DFT results

Within DFT-r2SCAN, Nb2MoGe2 (space group P4/mbm) is found to have a formation energy of -0.34 eV/atom. Within DFT-r2SCAN, C14 Laves phase ZrTc2 is found to have a density of 9.34 g/cm³, an energy above competing phases of -47 meV/atom, a cohesive energy of 6.42 eV/atom and a states at Fermi level of 0.90 per eV per atom.